Computed values

At the SCAN level, Ga4SbAs2P [P-42m, No. 111] (remark: doubtful: it includes the strain energy of another functional's geometry) shows a mixing enthalpy with respect to P-43m Ga4As3P and P-43m Ga4Sb3P of 22.42 meV atom⁻¹.